Simulation summary

[DD-PBE0 on HSE06 geometries] β-Si3N4, Pd_Si defect, charge -3, spin 1/2, about C1 symmetry, nucleus: N with 2 Si at 1.63 to 1.65 Å and 1 Pd at 2.01 Å, 2.01 Å from the atom with the most spin: isotropic part of the nitrogen-14 hyperfine tensor = 7.63 MHz, nitrogen-14 anisotropic hyperfine parameter (A∥ − a)/2 = 2.13 MHz, ¹⁴N nuclear quadrupole coupling constant = -1.61 MHz, atomic spin population (Voronoi partitioning) = 0.043 electrons
[DD-PBE0 on HSE06 geometries] h-BN (space group P63/mmc), B on N's site, at the measured lattice, charge +1, spin 1/2, about C1 symmetry, nucleus: N with 3 B at 1.44 to 1.47 Å, 2.81 Å from the atom with the most spin (remark: the state is in doubt): isotropic part of the nitrogen-14 hyperfine tensor = 9.09 MHz, nitrogen-14 anisotropic hyperfine parameter (A∥ − a)/2 = 2.47 MHz, ¹⁴N nuclear quadrupole coupling constant = -0.47 MHz, atomic spin population (Voronoi partitioning) = 0.035 electrons
[PBEsol on HSE06 geometries] MgO (space group Fm-3m), Li on Mg's site next to N on O's site, charge 0, spin 1, about C2v symmetry, nucleus: N with 5 Mg at 2.19 to 2.25 Å and 1 Li at 2.28 Å, part of the defect and with the most spin: isotropic part of the nitrogen-14 hyperfine tensor = 11.5 MHz, nitrogen-14 anisotropic hyperfine parameter (A∥ − a)/2 = -16.3 MHz, ¹⁴N nuclear quadrupole coupling constant = -6.22 MHz, atomic spin population (Voronoi partitioning) = 1.364 electrons
[r2SCAN on HSE06 geometries] wurtzite GaN (space group P63mc), Zn on Ga's site next to Zn on Ga's site, charge -1, spin 1/2, about Cs symmetry, nucleus: N with 2 Ga at 1.92 to 1.93 Å and 2 Zn at 2.06 to 2.07 Å, with the most spin (remark: in a test radical the isotropic part was over 25% off the all-electron value): isotropic part of the nitrogen-14 hyperfine tensor = 29.4 MHz, nitrogen-14 anisotropic hyperfine parameter (A∥ − a)/2 = 21.6 MHz
[HSE06] wurtzite AlN (space group P63mc), Sc_Al-B_Al associate, charge -1, spin 1/2, about C1 symmetry, nucleus: N with 1 B at 1.55 Å, 2 Al at 1.91 to 1.93 Å and 1 Sc at 2.11 Å, 2.11 Å from the atom with the most spin: isotropic part of the nitrogen-14 hyperfine tensor = 25.0 MHz, nitrogen-14 anisotropic hyperfine parameter (A∥ − a)/2 = 1.70 MHz, ¹⁴N nuclear quadrupole coupling constant = -1.67 MHz, η_Q = 0.50, atomic spin population (Voronoi partitioning) = 0.054 electrons, s contribution to the site's PAW-sphere spin magnetisation = 0.008 electrons
[HSE06] o-HfO2 (space group Pca21), N_O-N_O associate, charge -1, spin 1/2, on the O site with 3 Hf at a mean 2.10 Å and the O site with 4 Hf at a mean 2.18 Å, about C1 symmetry, nucleus: N with 3 Hf at 2.10 to 2.17 Å, part of the defect and with the most spin (remark: this charge is never the stable one; the electron may be partly the host's own): isotropic part of the nitrogen-14 hyperfine tensor = 19.5 MHz, nitrogen-14 anisotropic hyperfine parameter (A∥ − a)/2 = 36.2 MHz, ¹⁴N nuclear quadrupole coupling constant = 5.90 MHz, η_Q = 0.13, atomic spin population (Voronoi partitioning) = 0.816 electrons, s contribution to the site's PAW-sphere spin magnetisation = 0.017 electrons
[PBEsol on HSE06 geometries] sinoite (Si2N2O), O_N-N_O associate, charge +1, spin 1/2, about C1 symmetry, nucleus: N with 3 Si at 1.69 to 1.74 Å, 2.78 Å from the atom with the most spin: isotropic part of the nitrogen-14 hyperfine tensor = 0.61 MHz, nitrogen-14 anisotropic hyperfine parameter (A∥ − a)/2 = 2.73 MHz, ¹⁴N nuclear quadrupole coupling constant = -1.77 MHz, atomic spin population (Voronoi partitioning) = 0.049 electrons
[HSE06] HfZrO4 (space group Pc), N on O's site next to Y on Zr's site, polar orthorhombic phase, Hf and Zr in alternate (001) planes, charge +3, spin 1/2, on the O site with 1 Hf and 2 Zr at a mean 2.11 Å, about C1 symmetry, nucleus: N with 2 O at 1.33 to 1.35 Å, 2 Hf at 2.25 to 2.72 Å and 1 Y at 2.35 Å, part of the defect and with the most spin: isotropic part of the nitrogen-14 hyperfine tensor = 30.7 MHz, nitrogen-14 anisotropic hyperfine parameter (A∥ − a)/2 = 34.3 MHz, ¹⁴N nuclear quadrupole coupling constant = 4.82 MHz, η_Q = 0.34, atomic spin population (Voronoi partitioning) = 0.546 electrons, s contribution to the site's PAW-sphere spin magnetisation = 0.017 electrons
[PBEsol on HSE06 geometries] InGaZnO4 (space group P2/m), N on O's site next to N on O's site, Ga and Zn ordered in rows, charge -1, spin 1/2, on the O site with 2 Ga and 2 Zn at a mean 2.03 Å and the O site with 2 Ga and 2 Zn at a mean 2.03 Å, about C1 symmetry, nucleus: N with 2 Ga at 1.86 to 1.87 Å and 2 Zn at 1.94 to 2.07 Å, part of the defect, 3.32 Å from the atom with the most spin: isotropic part of the nitrogen-14 hyperfine tensor = 1.35 MHz, nitrogen-14 anisotropic hyperfine parameter (A∥ − a)/2 = 2.05 MHz, ¹⁴N nuclear quadrupole coupling constant = -1.17 MHz, atomic spin population (Voronoi partitioning) = 0.041 electrons
[DD-PBE0 on HSE06 geometries] hexagonal La2O3 (space group P-3m1), N_O-Ge_La associate, charge +3, spin 1/2, on the O site with 4 La at a mean 2.39 Å, about C1 symmetry, nucleus: N with 1 O at 1.35 Å, 1 Ge at 1.91 Å and 2 La at 2.71 to 2.86 Å, part of the defect and with the most spin: isotropic part of the nitrogen-14 hyperfine tensor = 26.6 MHz, nitrogen-14 anisotropic hyperfine parameter (A∥ − a)/2 = 32.8 MHz, atomic spin population (Voronoi partitioning) = 0.633 electrons